ScHfN (space group P3m1), (11-20) surface, 6.4 Å film | r2SCAN+SOC | computed VBM–CBM gap: 0.00 eV
Sc4As3Te (space group No. 194) | AM05+SOC | DOS within ~0.4 eV of EF: 0.320 states/eV per atom
PtTiS3O (space group No. 8) | GGA-PBEsol | E_form: -0.89 eV per atom
(11-20)-oriented PbZr2C MAX phase surface, thickness t = 8.4 Å | HSEsol | computed VBM–CBM gap: 0.00 eV
(1 1 0)-oriented Ga4Rh5Ti surface (space group No. 123), thickness t = 6.2 Å | HSE12s (remark: doubtful: it includes the strain energy of another functional's geometry) | surface energy per unit area: 1.71 J/m2
TiHf4CN4 (space group No. 87), neutral N_i center, 30-atom simulation cell, with respect to the elemental phases | SevenNet-0 (machine-learned potential) | formation enthalpy: 1.18 eV
PdTlF3 (space group No. 221), neutral F_i center, 40-atom supercell | GGA-PBEsol | DOS within ~0.4 eV of EF: 0.291 states/eV per atom
Zn2Ni2Ca3Sb4 (space group No. 164), neutral V_Sb center (4-fold site), 33-atom supercell | DFT-LDA | DOS within ~0.4 eV of EF: 0.504 states/eV per atom
MgLa2Zn (space group Fm-3m), neutral Mg-on-La antisite, 32-atom cell, from the pure elements | r²SCAN | formation enthalpy: 0.62 eV
Pd2CaBa3O6 (space group No. 5) | GGA-PBEsol | mean atomic volume: 16.0 Å3/atom
Sn2Zn13Pt20Mg5 (space group No. 12), middle dopant–dopant configuration | r²SCAN | minimum distance between the two tin atoms: 4.084 Å
BaSrTe2 (space group R3m), As substituting for Te (site 2 of 2), 1 in 14 | r²SCAN (remark: doubtful: two programs disagree under PBEsol) | max. atomic spin moment ms: 0.608 Bohr magnetons
Sc4Pt2PdCu (space group R-3m), neutral Cu-on-Pd antisite, 32-atom cell | HSE | DOS within ~0.4 eV of EF: 0.481 states/eV per atom
Al12Mo2TiTa (space group No. 139), neutral V_Mo center, 32-atom simulation cell, with respect to the elemental phases | PET-OMat-S (machine-learned potential) | formation enthalpy: 1.34 eV
Pb3Sn4GeSe2Te6 (space group No. 6) | PET-MAD-S 1.6 (machine-learned potential) | E_form: -0.36 eV per atom
(1 1 0)-oriented Nb4Ta3 surface (space group No. 139), thickness t = 11.6 Å | GGA-PBEsol | surface energy per unit area: 2.44 J/m2